Computed values

| Crystal | Symmetry | Case | Theory | Result |
|---|---|---|---|---|
| W(N3)6 | P-3 | interstitial Ni | the study of a defect (r2SCAN+rVV10, against HSE06's band edges) | energy of formation of the defect with the Fermi energy at the gap centre, in the growth limit that favours it -0.34 eV; ΔE<sub>f</sub> of the interstitial (E<sub>F</sub> at mid-gap, μ of the pure element) -0.34 eV |
| Heusler Rh<sub>2</sub>CuSn(110) surface | - | - | DFT (r2SCAN) | work function 4.72 eV |
| Mo<sub>12</sub>CrSi<sub>23</sub>(1-10) surface | P1 | - | DFT (r2SCAN) | surface energy 2.02 J m⁻² |
| Pb<sub>4</sub>Sb<sub>2</sub>Te<sub>7</sub> | R-3m | - | r2SCAN+rVV10 | magnetization M 0.00 μB per atom |
| Sr<sub>3</sub>Pd<sub>7</sub>B<sub>2</sub> | R-3m | - | DFT (r2SCAN) | magnetization M 0.00 μB per atom |
| BiInO<sub>2</sub>(01-15) surface | R-3m | - | r2SCAN+rVV10 | surface energy 0.93 J m⁻² |
| In2TeSe4 | I4/m | - | DFT (r2SCAN) | volume 29.9 Å³/atom |
| Ag16In8Al8OSe31 | P1 | - | DFT (r2SCAN) | volume 25.8 Å³/atom |
| Ag(AsF<sub>6</sub>)F | Pnma | - | r2SCAN+rVV10 | largest atomic magnetic moment 0.48 μ_B; saturation magnetization 0.00 T; ferromagnetic stabilization energy relative to the lowest competing magnetic order -62 meV per magnetic atom |
| MgCoGa2 | Cmcm | - | DFT (r2SCAN) | incompressibility 92 GPa |
| Ti2InN | P63/mmc | - | DFT-PBEsol | formation energy -1.21 eV atom⁻¹ |
| Sr2InReO6 | P21/c | - | DFT (r2SCAN) | calculated E<sub>g</sub> (direct) 0.28 eV |
| Ba<sub>7</sub>ZnTa<sub>16</sub>O<sub>48</sub> | Cm | - | B3LYP | density ρ 6.78 g cm⁻³; signed distance to the hull of all other phases (positive above) 19 meV atom⁻¹ |
| NiIn<sub>3</sub> | P4<sub>2</sub>/mnm | - | r2SCAN+rVV10 | magnetization M 0.00 μB per atom |
| Cu2HfSn | P63/mmc | (20-23) surface | DFT (r2SCAN) | surface energy 1.53 J m⁻² |
| Sr<sub>5</sub>Ta<sub>4</sub>O<sub>15</sub>(01-13) surface | P-3m1 | - | DFT (r2SCAN) | surface energy 1.04 J m⁻² |